Simulation summary

At the r2SCAN+SOC level, a (100)-oriented film of SnSb (about 15 Å thick, with Pb for the outermost Sn) shows a WF of 4.12 eV.
At the GGA-PBEsol level, a (110)-oriented film of MgSc2Al (about 7 Å thick) shows a WF of 4.01 eV.
At the GGA-PBE level, the TiMoN2(11-20) surface (No. 187) (8.6 Å film) shows a WF of 4.05 eV.
According to GGA-PBE, a (010)-oriented film of PtNiGe2 (about 11 Å thick (on the ordered crystal's own axes), with Al for the outermost Ge) has a WF of 4.31 eV.